Calculated properties

interstitial H at the Σ7 (321)[-111] symmetric tilt grain boundary in CsCl-type RuAl, 1.0 solute atoms per nm² | RPBE (remark: not checked against measurements) | ΔE_seg, most stable site, referenced to the like site in bulk RuAl (negative for binding) -0.40 eV